1. H at the symmetric tilt GB in hcp Ru with boundary plane (11-23) and tilt axis [1-100], interstitial, 1.21 solute atoms per nm²: r²SCAN + Landauer transport (remark: this method missed its lab check on pure metals' clean boundaries; may not be converged) change in specific resistance relative to the clean grain boundary -0.006 fΩ m², RA 0.643 fΩ m², R̄ 52.8 %, Landauer–Büttiker conductance per unit area 0.8217 ×10¹⁵ S/m²
2. P_Al substitution at the Σ3 (112)[1-10] STGB in CsCl-type RuAl, 4.59 solute atoms per nm²: PBEsol + Landauer transport (remark: the same calculation in r2SCAN missed its lab check on pure metals' clean boundaries; the solute hardly binds there; the solute's site lies off the boundary plane; may not be converged) change in specific resistance relative to the clean grain boundary 0.203 fΩ m², RA 0.825 fΩ m², R̄ 53.0 %, Landauer–Büttiker conductance per unit area 0.6426 ×10¹⁵ S/m²
3. interstitial O at the asymmetric 52.2° grain boundary (3 -4 0)/(2 -11 10) (Σ75) in CsCl-type NiAl, site ranked 17 of 141 from the most stable by a learned potential, 0.81 solute atoms per nm²: PBEsol + Landauer transport (remark: the same calculation in r2SCAN missed its lab check on pure metals' clean boundaries; may depend on the cell's size; may not be converged) change in specific resistance relative to the clean grain boundary 0.042 fΩ m², RA 0.731 fΩ m², 1 − T̄ for electrons incident from the (3 -4 0) grain (T̄ = mean transmission probability) 42.8 %, 1 − T̄ for electrons incident from the (2 -11 10) grain (T̄ = mean transmission probability) 43.3 %, Landauer–Büttiker conductance per unit area 0.5889 ×10¹⁵ S/m²
4. chlorine at the asymmetric Σ75 (3 -4 0)/(2 -11 10) grain boundary with 52.2° misorientation in body-centered cubic molybdenum, lowest arrangement found, 1.34 solute atoms per nm²: PBEsol + Landauer transport (remark: the same calculation in r2SCAN missed its lab check on pure metals' clean boundaries; the solute changed the boundary's structure; a lower structure may exist) change in specific resistance relative to the clean grain boundary 0.044 fΩ m², RA 0.950 fΩ m², 1 − T̄ for electrons incident from the (3 -4 0) grain (T̄ = mean transmission probability) 53.9 %, 1 − T̄ for electrons incident from the (2 -11 10) grain (T̄ = mean transmission probability) 53.2 %, Landauer–Büttiker conductance per unit area 0.5643 ×10¹⁵ S/m²